Calculated properties

the study of a defect (r²SCAN+rVV10, against HSE06's band edges, with one trapped carrier's self-interaction removed) run on AlSBr [Pmmn, No. 59], Be replacing Al (Be_{Al}) finished: formation energy of the dopant with the Fermi level at midgap = 0.44 eV